Calculated properties

scandium molybdate (space group Pbcn)
functional: r2SCAN
electron effective mass for density of states calculations: 3.0 m0
conduction-band effective DOS at 300 K: 1.3e+20 cm⁻³
energy of the next conduction band above the lowest one: 0.00 eV
effective mass of holes: 7.2 m0
hole DOS effective mass: 6.6 m0
VB effective density of states at 300 K: 4.3e+20 cm⁻³

La2Au3Zn4Al (space group P-4m2)
functional: r2SCAN
imaginary part of the interband dielectric function at 0.5 eV: 86
imaginary part of the interband dielectric function at 0.75 eV: 52
imaginary part of the interband dielectric function at 1 eV: 31
imaginary part of the interband dielectric function at 1.25 eV: 21
imaginary part of the interband dielectric function at 1.5 eV: 19
imaginary part of the interband dielectric function at 2 eV: 12